DFT results

| Formula | Case | Theory | Defect bond length d_H-S from a single-k-point calculation in the 64-site supercell [Å] | net spin magnetic moment [μB] |
|---|---|---|---|---|
| zinc-blende ZnS | defect pair of the H interstitial and a missing Zn atom, charge state -1, C_3v symmetry | r2SCAN | 1.360 | 0 |